[r2SCAN+rVV10] In2Ta3Te6 [R32, rhombohedral]: states at the Fermi level per eV per atom of its element (In 5s) = 0.046, states at the Fermi level per eV per atom of its element (In 5p) = 0.15, states at the Fermi level per eV per atom of its element (Ta 5d) = 0.96, states at the Fermi level per eV per atom of its element (Te 5s) = 0.008, states at the Fermi level per eV per atom of its element (Te 5p) = 0.083
[DFT (r2SCAN)] CuAl5 [P4/mmm, tetragonal]: states at the Fermi level per eV per atom of its element (Cu 3d) = 0.091, states at the Fermi level per eV per atom of its element (Al 3p) = 0.25
[DFT (r2SCAN)] AuAlSn [P4/nmm, tetragonal], Mössbauer hyperfine parameters of 119Sn: isomer shift against CaSnO3 or SnO2 (Sn) = 2.66 mm/s, quadrupole splitting (Sn) = 0.97 mm/s, field gradient Vzz (Sn) = -11.7 ×10²¹ V/m², field gradient's asymmetry (Sn) = 0.00
[r2SCAN+rVV10] LiCO2Br [Pmmn, orthorhombic]: electron mass within layers = 0.56 m_e, electron density of states mass = 0.52 m_e, effective density of conduction states at 300 K = 9.5e+18 per cm³, distance to the next conduction band = 0.60 eV, hole mass = 4.2 m_e, hole mass within layers = 2.8 m_e